DFT results

1. GaMgNi2 in P4/mmm: PBEsol resistivity at 300 K 8.1 μΩ cm
2. NaLi2Sb in Amm2: SevenNet-0 (machine-learned potential) (remark: without LO-TO splitting) highest zone-center phonon frequency 459 cm⁻¹
3. B2CoNi2Sc in Cccm: r2SCAN mean distance from Ni to its 4 nearest neighbours 2.064 Å
4. B2CSe in I-42d: r2SCAN mean electron effective mass 0.34 electron masses
5. AuCa2 in Cmce, -0.5% uniaxial deformation along [100]: r2SCAN longest distance from Ca to its first shell of neighbours 2.954 Å
6. AlNb2V3 in R-3m, +1.2% equibiaxial strain in (11-20): HSE06 calculated band gap 0.00 eV
7. AlLi2Se4Tl in I-4, -3% (001) biaxial strain, out-of-plane dimension fixed: MS2 energy relative to the unstrained cell 11.94 meV/atom, mean in-plane stress, positive in tension -2.660 GPa
8. Hf2PtSe8Sn in P3m1: EV93 hole mass (harmonic mean over directions) 1.265 m_e
9. ordered Ba1.5Sr0.5ZnAsSb in Pm: HSE06 calculated smallest direct gap 1.014 eV
10. Al4P2AsSb in R3m: HSE06 calculated smallest direct gap 1.417 eV
11. Au3FrS2 in P-3m1: PBEsol formation energy -0.43 eV per atom
12. IrMo in P4/mmm: PET-MAD-S 1.6 (machine-learned potential) formation energy -0.26 eV per atom
13. PtS6Sn2 in P-3m1, in the Sn2PtSe6 lattice: r2SCAN+rVV10 mean distance to the nearest neighbour 2.559 Å, mean distance from the S site to its 3 nearest neighbours 2.559 Å
14. PtScZn2 in Fm-3m: r2SCAN volume 15.2 Å³ per atom
15. PbSnSSe in P2/m: GAM bulk modulus 42 GPa
16. lithium thiophosphate in P-43m: HSE06 (remark: without LO-TO splitting) highest zone-center phonon frequency 547 cm⁻¹